formula  symmetry  method  energy of formation [eV per atom]
cubic CaMg2La  Fm-3m  BLYP  -0.1